1. ScNiCu [Cmcm]: DFT (PBEsol) (remark: without LO-TO splitting) top optical phonon 264 cm-1
2. SrPtPoO6 [P312]: DFT (PBEsol) (remark: without LO-TO splitting) top optical phonon 634 cm-1
3. Ir3Co4 [R-3m]: DFT (PBEsol) (remark: without LO-TO splitting) top optical phonon 293 cm-1
4. Hf2Rh6C [Fm-3m]: PET-OMAD-S (machine-learned potential) (remark: without LO-TO splitting) top optical phonon 570 cm-1
5. ordered Rb0.5K0.5AgTe [P-3m1]: DFT (PBEsol) (remark: without LO-TO splitting) top optical phonon 144 cm-1
6. Ag2CuAl4 [Imm2]: PET-OMat-S (machine-learned potential) (remark: without LO-TO splitting) top optical phonon 306 cm-1
7. CaRh2Al2 [P4/mbm]: DFT (PBEsol) (remark: without LO-TO splitting) top optical phonon 351 cm-1
8. V2IrC [R3m]: DFT (PBEsol) (remark: without LO-TO splitting) top optical phonon 753 cm-1
9. Ti2TaMo6 [C2/m]: PET-MAD-S 1.6 (machine-learned potential) (remark: without LO-TO splitting) top optical phonon 241 cm-1
10. Hf3Mn2Pd [P4/mmm]: SevenNet-l3i5 (machine-learned potential) (remark: without LO-TO splitting) top optical phonon 252 cm-1
11. NiHfAs2 [P4/nmm]: DFT-LDA (remark: without LO-TO splitting) top optical phonon 266 cm-1
12. Hf3ZnO [Cmcm]: DFT (PBEsol) (remark: without LO-TO splitting) top optical phonon 453 cm-1